DFT results

[r2SCAN] AlGa₂In₂As₅ [I4̄m2], V(As)⁰ center (next to 2 Ga and 2 In), 30-atom simulation cell: theoretical largest Eg near the Fermi energy = 0.602 eV, theoretical occupied-unoccupied gap = 0.000 eV